Formula & Functional & log10 hole carrier concentration (cm-3) & Acceptor depth [eV] \\
\hline
Zn-doped CuI (10^15.1 cm⁻³) grown at 300 °C with an anion share of 1 & VASP (PBEsol with hybrid band edges) & 19.34 & 0.150 \\